Simulation summary

At the r2SCAN+rVV10 level, an I atom (bonded to 3 Ir of the surface) of reacted HfI4 (split into HfI3 (on Ir and O) and I (on Ir)) on 0.25 ML O(fcc)/Ir(111)-(2×2) (coverage 0.98 per nm²) (remark: other products may be lower) shows a shortest I(adsorbate)–Ir(surface) bond length of 2.70 angstrom, a longest adsorbate–surface I–Ir bond of 2.73 angstrom and a vertical position with respect to the top non-H surface atom prior to adsorption of 1.0 angstrom.